vacancy-ordered double perovskite cesium hexabromohafnate, at the lattice parameters of Cs$_{2}$HfCl$_{6}$ by r2SCAN → lowest Γ-point phonon frequency excluding acoustic modes (imaginary reported as negative) 45.41 1/cm
aluminium antimonide (P6$_{3}$/mmc), (0001)-plane biaxial strain: +2%, cell clamped out of plane by r2SCAN → lowest Γ-point phonon frequency excluding acoustic modes (imaginary reported as negative) 94.97 1/cm
Au$_{4}$CuMg$_{2}$ (I4/mmm) by r2SCAN (remark: doubtful) → density of states within about 0.2 eV of the Fermi energy 0.315 states/eV per atom
GaLaZn (C2/m) by r2SCAN → formation energy from the elements -0.61 eV atom⁻¹